Task: estimate the r2SCAN+rVV10 result for rhombohedral K3Sc3SnSe8 in #166.
Answer: field gradient Vzz (K) -2.02 ×10²¹ V/m², field gradient's asymmetry (K) 0.48, quadrupole coupling size (K) 2.95 MHz, highest NQR line (K) 1.53 MHz, field gradient Vzz (Sc) 0.27 ×10²¹ V/m² and field gradient's asymmetry (Sc) 0.57

Task: estimate the DFT (r2SCAN) result for tetragonal YPtAsO in #129.
Answer: states at the Fermi level per eV per atom of its element (Y 4d) 0.17, states at the Fermi level per eV per atom of its element (Pt 5d) 0.51, states at the Fermi level per eV per atom of its element (As 4s) 0.014, states at the Fermi level per eV per atom of its element (As 4p) 0.59 and states at the Fermi level per eV per atom of its element (O 2p) 0.054

Q: What does DFT (r2SCAN) give for orthorhombic Fe4RhAl5 in #47?
A: The field gradient Vzz (Rh) is 5.25 ×10²¹ V/m² and the field gradient's asymmetry (Rh) is 0.12.

Q: What does DFT (r2SCAN) give for orthorhombic Y6Pt2In in #71?
A: The volume is 27.0 Å³ per atom.